formula; case; method; interatomic Si-Cl distance in the activated complex (bond made by the reaction) [Å]; interatomic Si-H distance in the activated complex (bond made by the reaction) [Å]; Cl-H separation at the saddle point (bond broken in the reaction) [Å]; Si–Si distance at the saddle point, bond broken by the reaction [Å]; lower bound on the imaginary frequency of the transition state [cm-1]
Si(111) with one H bonded to every outermost Si atom; etch step (*Si)3SiF + HCl(g) → (*Si)2SiClF + *SiH (HCl breaking the Si-Si back bond), 1.15 nm² cell; r2SCAN+rVV10; 2.73; 1.72; 1.85; 2.76; 524